When a Zn atom (neighbours O at 2.02, 2.04, 2.14 and 2.38 Å; H at 1.65 Å; nearest metal Ga at 2.82 Å; 1.65 Å from the defect) at an O vacancy with one H 2.3 Å away (charge -1; as H on metal; the missing O was bonded to 2 In and 1 Ga; the metals nearest to the vacant site are Ga at 1.4 Å, In at 1.8 Å, In at 2.2 Å, Ga at 3.3 Å and Zn at 3.5 Å) in a-InGaZnO₄ (cooling rate 3 K/ps) is calculated with HSE06 ΔSCF on r2SCAN geometries (remark: not checked against measurements; a learned potential made the glass; metals trap two of the electrons, and in HSE06 such forms are almost never as stable as charge +1; without the cell's charged background, about 0.2 eV higher per unit of positive charge), the Zn 2p binding energy relative to the average for zinc in the defect-free film is -0.04 eV.